According to PBE+D3(BJ), monoclinic Pt1 S2 Se1 Sn1 Te1 [Pm, monoclinic] has a mass per unit volume of 7.276 g/cm³, a mean nearest-neighbour distance of 2.595 angstrom, a mean nearest-neighbour (NN) distance of selenium for a coordination number of 3 of 2.601 angstrom and a mean nearest-neighbour (NN) distance of tellurium for a coordination number of 3 of 2.752 angstrom.

At the GGA-PBEsol level, tetragonal lead ruthenium oxide (PbRuO₃) [I4/mcm, tetragonal] shows a mass per unit volume of 9.810 g/cm³, a mean nearest-neighbour distance of 2.094 angstrom, a unit cell dimension a of 5.507 angstrom, a lattice constant c of 7.953 angstrom and a mean nearest-neighbour (NN) distance of lead for a coordination number of 12 of 2.784 angstrom.

At the GGA-PBEsol level, Mg2GeSnN4 [Pc] shows a mass per unit volume of 4.786 g/cm³, a mean nearest-neighbour distance of 1.966 angstrom, a unit cell dimension a of 5.330 angstrom, a unit-cell parameter b of 6.773 angstrom, a lattice constant c of 5.689 angstrom and a lattice parameter β (conventional cell) of 90.02 deg.

At the GGA-PBEsol level, tetragonal RuPt intermetallic [P4/mmm, tetragonal] shows a mass per unit volume of 17.41 g/cm³, a mean nearest-neighbour distance of 2.700 angstrom, a mean nearest-neighbour (NN) distance of platinum for a coordination number of 12 of 2.713 angstrom and a mean nearest-neighbour (NN) distance of ruthenium for a coordination number of 12 of 2.713 angstrom.